Formula; System; Theory; O-O distance at the transition state, a bond that the reaction breaks [angstrom]; Lower bound on the imaginary-mode wavenumber of the transition state [cm⁻¹]
Si(100)-(2×1), with one H on each dimer atom; "etch step H2O2(g) → H2O (near the surface, with no covalent bond to it) + O (on the site's own Ge and its neighbour Si), with the surface's Ge-Si (the named bond) parted (the first reaction of H2O2 near the Ge-Si dimer bond of (*Si)2(*SiH)GeH; Ge in place of the reacting Si atom), 1.18 nm² cell"; r2SCAN+rVV10; 1.69; 378